monoclinic HfO2 [P21/c], Ir on Hf's site, net spin 1 μB at charge 0 and 0 μB at charge -1; r2SCAN meta-GGA (remark: such energies were too low in their lab check); classical (Franck-Condon) emission energy for radiative electron capture at charge 0: 1.74 eV; E_abs for electron photoemission to the conduction band from q = -1 (vertical): 3.37 eV
4H-SiC, osmium at the silicon position, at the h site of Si, total magnetic moment 0 μ_B for q = 0 and 1 μ_B for q = -1; DD-r2SCAN (remark: such values missed their lab check); classical (Franck-Condon) emission energy for radiative electron capture at charge 0: 0.27 eV; E_abs for electron photoemission to the conduction band from q = -1 (vertical): 0.82 eV; vertical luminescence energy for valence-band hole capture, initial defect charge -1: 2.68 eV; E_abs for hole photoemission to the valence band from q = 0 (vertical): 3.24 eV
diamond cubic Si, rhodium interstitial, overall spin moment 2 μB when the defect charge is +1, 1 μB when it is 0; HSE06 hybrid DFT (remark: such energies were too low in their lab check); classical (Franck-Condon) emission energy for radiative electron capture at charge +1: 0.94 eV; E_abs for electron photoemission to the conduction band from q = 0 (vertical): 1.04 eV; vertical luminescence energy for valence-band hole capture, initial defect charge 0: 0.10 eV; E_abs for hole photoemission to the valence band from q = +1 (vertical): 0.20 eV
β-Si3N4, carbon interstitial, total magnetic moment 1 μB for q = -1 and 0 μB for q = -2, metastable configuration at q = -1; HSE06 hybrid DFT (remark: such energies were too low in their lab check); classical (Franck-Condon) emission energy for radiative electron capture at charge -1: 1.47 eV; E_abs for electron photoemission to the conduction band from q = -2 (vertical): 4.17 eV; vertical luminescence energy for valence-band hole capture, initial defect charge -2: 1.60 eV; E_abs for hole photoemission to the valence band from q = -1 (vertical): 4.30 eV
α-quartz SiO2 [P3221], tellurium at the oxygen position, overall spin moment 1 μB when the defect charge is +1, 0 μB when it is 0; r2SCAN meta-GGA (remark: such energies were too low in their lab check); classical (Franck-Condon) emission energy for radiative electron capture at charge +1: 3.62 eV; E_abs for electron photoemission to the conduction band from q = 0 (vertical): 5.44 eV; vertical luminescence energy for valence-band hole capture, initial defect charge 0: 1.17 eV; E_abs for hole photoemission to the valence band from q = +1 (vertical): 2.99 eV
wurtzite GaN, rhodium interstitial, overall spin moment 0 μB when the defect charge is +3, 1 μB when it is +2; r2SCAN meta-GGA (remark: such energies were too low in their lab check); classical (Franck-Condon) emission energy for radiative electron capture at charge +3: 1.10 eV; E_abs for hole photoemission to the valence band from q = +3 (vertical): 1.26 eV
monoclinic Ga2O3, mercury at the gallium position, on Ga bonded to 6 O at 2.00 Å on average, magnetization 1 μB per cell at charge 0 and 0 μB per cell at charge -1; r2SCAN meta-GGA (remark: such energies were too low in their lab check); classical (Franck-Condon) emission energy for radiative electron capture at charge 0: 1.11 eV; E_abs for electron photoemission to the conduction band from q = -1 (vertical): 2.75 eV